| Crystal | Space group | Theory | Remark | Result |
|---|---|---|---|---|
| Ba3 Mn4 O12 Pb1 | P-3m1, #164 | PET-OMat-S (machine-learned potential) | not the ground state | modulus of rigidity (Hill average) 64.81 GPa; Young's modulus (Voigt–Reuss–Hill average) 162.2 GPa; elastic modulus C$_{11}$ 201.7 GPa; elastic modulus C$_{12}$ 70.67 GPa; elastic modulus C$_{13}$ 45.24 GPa; elastic modulus C$_{33}$ 252.4 GPa |
| Al2 Ba1 O6 Sn1 | I-42m, #121 | PBE0@PBE | - | theoretical band-gap energy 3.04 eV |